Within r2SCAN+D3(BJ)-ATM, MgAl2GeO6 (space group R3) is found to have an electron effective mass of 0.42 electron masses. FeGa2Si (space group P63/mmc) was studied in r2SCAN+rVV10+SOC, where its volume equals 13.3 Å³ per atom. Pb2Ge3C (space group Cm, no. 8) was studied in r2SCAN+rVV10+SOC, where its density of states within about 0.2 eV of the Fermi level equals 0.107 states/eV per atom. Within TM, MoWTaSi6 (space group Fmm2, no. 42) is found to have a computed band gap of 0.00 eV. YLi3Sb2 (space group P-3m1, no. 164) was studied in mBEEF, where its volume equals 20.9 Å³ per atom. Rb2MgICl3 (space group Immm) was studied in HSE06, where its computed band gap equals 5.03 eV. Within r2SCAN, AgAu2Mg3 (space group P4/mmm, no. 123) (on the lattice of Mg3Ir2Ag) is found to have a computed band gap of 0.00 eV. Within r2SCAN, Zn7S3Te4 (space group Imm2) is found to have a computed smallest direct gap of 1.133 eV. Sn2CuNiCo (space group P3m1, no. 156) (+2% biaxial strain in the (11-20) plane) was studied in r2SCAN, where its density of states within about 0.2 eV of the Fermi level equals 0.563 states/eV per atom, its energy relative to the unstrained cell equals 8.376 meV/atom and its mean in-plane stress, positive in tension equals 4.105 GPa. Within HSE06, Zn2CaAs2 (space group P-3m1, no. 164) is found to have a computed band gap of 1.25 eV. Within r2SCAN+D3(BJ)+SOC, Sb3InSe2S2Te2 (space group Cm, no. 8) is found to have a hole mass (harmonic mean over directions) of 0.237 m_e. Within r2SCAN, Zr3N4 (space group R-3m, no. 166) is found to have a lattice constant a of 3.434 Å, a lattice constant c of 25.36 Å, a density of 6.339 g/cm³, a mean distance to the nearest neighbour of 2.152 Å, a shortest distance from Zr to its first shell of neighbours of 2.052 Å and a longest distance from Zr to its first shell of neighbours of 2.286 Å. Measurements on Zr3N4 (cubic (c-Zr3N4), I-43d) find a density of 7.15 g/cm³.